r2SCAN predicts that triclinic La2AgAuO4 (space group P-1, no. 2) has an average electron effective mass of 0.62 m0.

PBEsol gives trigonal Ca3HfMn2O9 (space group P-3m1, no. 164) (at the lattice parameters of Sr3HfMn2O9) (remark: doubtful) an average electron effective mass of 1.07 m0.

TM gives triclinic C12H16NiO2S8 (space group P-1, no. 2) (remark: doubtful) an average electron effective mass of 2.70 m0.

MS2 gives MnZrO3 (space group R3c) (remark: doubtful) an average electron effective mass of 2.58 m0.

r2SCAN predicts that monoclinic Ca2LuSbO6 (space group C2/m, no. 12) has an average electron effective mass of 0.42 m0.

r2SCAN+D3(BJ) gives trigonal CsGeO6Cl (space group P312, no. 149) (ε = +1.6% along [11-20], all other strain components zero) an average electron effective mass of 0.70 m0.

revTPSS gives trigonal SrNiTeO6 (space group P312, no. 149) an average electron effective mass of 2.11 m0.

GLLB-SC gives hexagonal AgHF2 (space group P63/mmc, no. 194) (+0.8% (0001) biaxial strain) (remark: doubtful: the differences between the cells may be largely numerical noise or rounding) an average electron effective mass of 0.68 m0.

PBEsol gives orthorhombic HgWO4 (space group Cmcm, no. 63) an average electron effective mass of 0.44 m0.

HSE06+D3 predicts that monoclinic C5H8Se3 (space group C2/c, no. 15) (at the lattice parameters of C5H8Te3) has an average electron effective mass of 2.39 m0.

MS2 gives BaSrRhH5 (space group Imm2) (-2.4% uniaxial strain along [100]) an average electron effective mass of 0.70 m0.

M11-L predicts that orthorhombic tridymite (SiO2) (space group C2221) has an average electron effective mass of 0.73 m0. When SiO2 (amorphous) is measured, the electron mass is 0.5 m_e (film, tunnelling effective mass, thermally grown thin oxide, Fowler-Nordheim tunnelling).